Computed values

4H-silicon carbide, complex of a C-site vacancy and Al replacing Si (V_C–Al_Si), 4H polytype, charge 0, spin 1/2, on the hexagonal site of C and the quasi-cubic site of Si, about Cs symmetry, nucleus: C with 4 Si at 1.87 to 1.89 Å, 1.87 Å from the atom with the most spin; r2SCAN on HSE06 geometries (remark: in a test radical the isotropic part was over 25% off the all-electron value); isotropic HFCC for ¹³C 24.3 MHz; ¹³C anisotropic hyperfine parameter b (A∥ = a + 2b) 4.99 MHz
C (Fd-3m), interstitial C next to interstitial C, charge +1, spin 1/2, about C2h symmetry, nucleus: C with 4 C at 1.33 to 1.54 Å, 1.33 Å from the atom with the most spin, mean of 4 alike; r2SCAN on HSE06 geometries (remark: in a test radical the isotropic part was over 25% off the all-electron value); isotropic HFCC for ¹³C -9.25 MHz; ¹³C anisotropic hyperfine parameter b (A∥ = a + 2b) -2.26 MHz